1. USiO4 (space group I41/a): LDA (VWN) magnetic moment per atom 0.33 μB/atom
2. Si<sub>5</sub>C<sub>7</sub> (space group Pmm2), neutral vacancy on the Si sublattice (VSi) (site 2 of 5), Si-rich case, periodic cell with 48 atoms: HSE06 (remark: doubtful: it includes the strain energy of another functional's geometry) E<sub>f</sub> -1.11 eV
3. ScPtPd<sub>2</sub> (space group P4/mmm): AM05 DOS within ~0.4 eV of E<sub>F</sub> 0.708 states/eV per atom
4. Ir3InAl2 (space group P4/mmm): PET-MAD-S 1.6 (machine-learned potential) Voigt–Reuss–Hill shear modulus 94.98 GPa, Young's modulus (Voigt–Reuss–Hill average) 245.1 GPa, C11 332.8 GPa, C12 94.18 GPa, C13 159.6 GPa, C33 259.5 GPa